Calculated properties

Ca5Ga in P4/mmm | DFT (PBEsol) | ΔEf: -0.2 eV/atom
Zn3LaSi in Fmm2, no. 42 | DFT (PBEsol) | average volume per atom: 18 A^3/atom
Gd4P3Sb in Cmmm, no. 65 | PET-OMat-S (machine-learned potential) | compression modulus: 71 GPa
Pt2TiZrSi2 in P-4m2, no. 115, (001) plane strained biaxially by -1.5% | sX-LDA | average volume per atom: 17 A^3/atom